Formula  Case  Method  Remark  Result
O at the Σ3 (112)[1-10] symmetric tilt grain boundary of bcc W  0.74 nm² per solute atom  RPBE  only its sign in r2SCAN was checked against measurements  Rice-Wang change in work of separation per solute atom, solute left in its as-cleaved position (negative if embrittling) -3.85 eV
Ru interstitial in a-Nb2O5  most stable site in each amorphous cell, cell-averaged  r2SCAN+rVV10 on r2SCAN geometries  not checked against measurements; a learned potential made the glass  E(4+/3+) - E_VBM 1.42 eV
reduced-density amorphous InGaZnO4 (ρ = 5.53 g cm⁻³)  Ga atom (bonded to 4 O at 1.83 to 1.86 Å) (the higher in coupling of 2 such), pristine, quenched model 4  r2SCAN with semicore states  such values missed their lab check; a learned potential made the glass  ⁷¹Ga NMR quadrupolar coupling parameter C_Q 19.9 MHz
isolated slab with 4 metal-atom layers built from bulk Fm-3m HfO2 in the (111) orientation  adsorbate-free, no symmetry breaking allowed  r2SCAN+rVV10  not checked against measurements  total energy of the corresponding bulk phase relative to the bulk m-phase (P21/c) 203.1 meV per cation